RPBE on r2SCAN geometries predicts that vacancy-assisted In migration in RuAl in #221 (Al sublattice, paired with V_Al, rich limits at the elemental references or the onset of spontaneous vacancy formation, other compounds not considered) (remark: the same calculation in r2SCAN missed its lab check; a structure wasn't relaxed in its final electronic state; an upper bound; the vacancy wasn't relaxed in its final electronic state; diffusion in real samples may be far faster) has an activation energy of diffusion with equilibrium vacancies, Ru-rich of 5.00 eV and an activation energy of diffusion with equilibrium vacancies, Al-rich of 6.27 eV.
HSE06 hybrid DFT predicts that the (C_N–Mg_B) defect complex in cubic BN (charge +1, spin 1/2, about C1 symmetry, nucleus: C with 3 B at 1.52 to 1.61 Å, 1 N at 1.56 Å and 1 Mg at 1.92 Å, part of the defect, 3.23 Å from the atom with the most spin) (remark: probably depends on the cell's size) has a smallest-magnitude principal component of the carbon-13 HFC tensor of -2.73 MHz, an A(¹³C) principal value (second largest in magnitude) of -3.21 MHz, a ¹³C hyperfine tensor eigenvalue with the largest absolute value of 4.58 MHz and a core contribution to A_iso(¹³C) of -2.86 MHz.